r2SCAN's bands fitted to HSE06's (with spin-orbit coupling) run on GaInCuAgTe₄ (I4̄, no. 82) finished: electronic band gap used (HSE06 hybrid functional, spin-orbit effects included) = 0.89 eV
DFT-r2SCAN run on ScZr2Ga2 (P4/mbm) finished: volume per atom = 20.0 Å3/atom
HSE06+D3 run on CdOHCl (P6₃mc, no. 186) finished: theoretical electronic band gap = 4.09 eV
r2SCAN+rVV10 run on Sc₃SbTe₃ (P2₁/m, no. 11) finished: formation energy from the elements = -1.31 eV per atom
Boltzmann equation in r2SCAN, with Mg's mass set to 61 run on Yb-Mg-Bi compound YbMg₂Bi₂ (P3̄m1, no. 164), temperature: 300, mass of: Mg, mass: 61.0 (remark: without scattering by electrons) finished: r2SCAN lattice thermal conductivity κ_lat in the b direction at 300 K from the Boltzmann transport equation with one element's mass altered = 2.57 W/(m·K), κ_ph ∥ c (300 K, phonon BTE, DFT-r2SCAN, modified mass for one element) = 3.37 W/(m·K)
r2SCAN+rVV10 run on Ba3BiN (P63/mmc), (10-10) surface finished: E_surf = 0.55 J/m^2
strained cells' stresses (r2SCAN) run on Ag₂CaGeS₄ (P4̄2m, no. 111) finished: longitudinal elastic constant supplied to AMSET = 66 GPa
DFT-r2SCAN run on erbium cobalt carbide (ErCoC) (P4₂/mmc, no. 131), (103) slab finished: E_surf = 2.21 J/m^2
DFT-r2SCAN run on sodium copper telluride (NaCu₃Te₂) (R3̄m, no. 166) finished: theoretical electronic band gap = 0.62 eV
r2SCAN+rVV10 run on ThNiSn (F-43m) finished: r2SCAN-BTE phonon thermal conductivity at 300 K, maximised over all directions = 7.04 W/(m·K)
Ziman's formula (on r2SCAN's electron-phonon coupling, with PBEsol's spin-orbit correction) run on Sc₄GeTe₃ (R3m, no. 160), spin-orbit: if heavy finished: relative increase in electron-phonon resistivity with temperature at 300 K in r²SCAN (spin-orbit correction included, if any) = 0.361 % per K
DFT-HSE06 run on barium titanium niobium oxide (BaTi₂Nb₂O₆) (I4/mmm, no. 139) finished: theoretical electronic band gap = 0.00 eV
r2SCAN with the coupling to phonons run on Dy2InGe2 (P4/mbm) finished: γ (r2SCAN, with SOC correction if any) = 8.06 mJ/(mol K²)
DFT-HSE06 run on palmierite-type Nb₂Ba₃O₈ (R3̄m, no. 166) finished: theoretical smallest direct gap = 6.22 eV, bandgap calculated with spin–orbit coupling (SOC) = 6.14 eV
r2SCAN+rVV10 run on WDySrNaO₆ (F4̄3m, no. 216) finished: volume per atom = 13.9 Å3/atom
DFT-r2SCAN run on calcium platinum oxide (CaPt₃O₆) (Cmmm, no. 65) finished: volume per atom = 11.9 Å3/atom